bare Mo(110) versus amorphous Si3N4 with 4.3 NH2 and 4.3 NH per nm², initial uptake of tricarbonyl(cycloheptatriene)molybdenum after the inhibitor ethanol (100 Pa; a layer with a one-molecule gap in each cell wherever it stays), precursor at 10 Pa / transition-state theory on optB88-vdW//r2SCAN+rVV10 (no better than guessing on published processes) (remark: r2SCAN+rVV10 missed its lab check on sticking probabilities; first steps on ideal surfaces, not a film's selectivity; one patch of a glass that a learned potential made; the slab has a lower form; this approach missed its lab check on selectivity; uptake on Mo(110) is rough; uptake on Si3N4 is rough) / log10 of the uptake rate on Mo(110) over that on Si3N4 (150 °C) -2.0 / log10 of the uptake rate on Mo(110) over that on Si3N4 (250 °C) -2.1 / log10 of the uptake rate on Mo(110) over that on Si3N4 (350 °C) -2.1